| crystal | space group | system | method | r2SCAN-calculated energy of nondissociative adsorption of H2 [eV] |
|---|---|---|---|---|
| Ti4RuSe8 | P-3m1 | (0001) surface | DFT-r2SCAN | -0.19 |
| ZrPtAu2 | Pmmn, No. 59 | (0 0 1) surface | DFT-r2SCAN | -0.23 |
| NaCl-type holmium monosulfide | - | (1 0 0) surface | DFT-r2SCAN | -0.14 |
| Mg8ZrHg7 | Pmm2 | (114) surface | DFT-r2SCAN | -0.46 |
| cubic lanthana | Ia-3, No. 206 | (1 1 1) surface | DFT-r2SCAN | -0.10 |
| Pd8GeS | P-4 | (001) surface | DFT-r2SCAN | -0.31 |
| Mg3B2O2 | R-3m, No. 166 | (10-17) surface | DFT-r2SCAN | -0.25 |
| AlNbO4 | I41md | (110) surface | DFT-r2SCAN | -0.20 |
| Sm2Mg2NiCuBi4 | P3m1, No. 156 | (11-20) surface | DFT-r2SCAN | -0.45 |
| C40 TaSi2 | P6422 | (0001) surface | DFT-r2SCAN | -0.60 |
| FeSbSe | P2_1/c, No. 14 | (0 1 0) surface | DFT-r2SCAN | -0.61 |
| BaLaSiO3N | Pnma, No. 62 | (1 0 1) surface | DFT-r2SCAN | -0.11 |
| chalcopyrite copper aluminum sulfide | - | (1 1 0) surface | DFT-r2SCAN | -0.08 |
| ordered RhIn0.5Ga0.5 | Fm-3m, No. 225 | (1 1 0) surface | DFT-r2SCAN | -0.54 |